Simulation summary

The Cl-Mg pair (ClO–MgGa) in monoclinic Ga2O3 (charge +1, spin 1/2, on the O site with 3 Ga at a mean 1.91 Å and the Ga site with 6 O at a mean 2.00 Å, about C1 symmetry, nucleus: O with 2 Ga at 1.82 Å and 1 Mg at 1.95 Å, 2.82 Å from the atom with the most spin) was studied in r2SCAN on HSE06 geometries (remark: in a test radical the isotropic part was over 25% off the all-electron value), where its Fermi contact hyperfine coupling a_iso of ¹⁷O equals -10.5 MHz and its anisotropic ¹⁷O hyperfine coupling constant b (A∥ = a + 2b) equals -10.7 MHz.

The F-S pair (FO–SO) in alpha-quartz SiO2 in P3_221 (charge 0, spin 1/2, about C1 symmetry, nucleus: O with 2 Si at 1.60 to 1.61 Å, 2.97 Å from the atom with the most spin) was studied in r2SCAN on HSE06 geometries (remark: this charge is never the stable one; in a test radical the isotropic part was over 25% off the all-electron value), where its Fermi contact hyperfine coupling a_iso of ¹⁷O equals -60.4 MHz and its anisotropic ¹⁷O hyperfine coupling constant b (A∥ = a + 2b) equals -7.50 MHz.

C on Al's site next to C on Al's site in alpha-Al2O3 in R-3c (charge +3, spin 1/2, about C1 symmetry, nucleus: O with 3 Al at 1.89 to 1.99 Å, with the most spin) was studied in DD-PBE0 on HSE06 geometries, where its Fermi contact hyperfine coupling a_iso of ¹⁷O equals -60.6 MHz, its anisotropic ¹⁷O hyperfine coupling constant b (A∥ = a + 2b) equals -127 MHz, its nuclear quadrupole coupling constant of ¹⁷O equals -13.2 MHz and its atomic spin population (Voronoi partitioning) equals 0.822 electrons.

The Zn-vacancy pair (ZnGa–VO) in InGaZnO4 in P2/m (Ga and Zn ordered in rows, charge 0, spin 1/2, on the O site with 2 Ga and 2 Zn at a mean 1.99 Å, about Cs symmetry, nucleus: O with 2 Ga at 1.87 to 1.95 Å and 2 Zn at 2.05 to 2.21 Å, 2.21 Å from the atom with the most spin, mean of 2 alike) was studied in HSE06 hybrid DFT (remark: this charge is never the stable one), where its Fermi contact hyperfine coupling a_iso of ¹⁷O equals -57.3 MHz, its anisotropic ¹⁷O hyperfine coupling constant b (A∥ = a + 2b) equals -5.32 MHz, its atomic spin population (Voronoi partitioning) equals 0.042 electrons, its Ns↑ − Ns↓ in the atom's PAW sphere equals 0.006 electrons and its site-projected net spin of p character (PAW sphere) equals 0.024 electrons.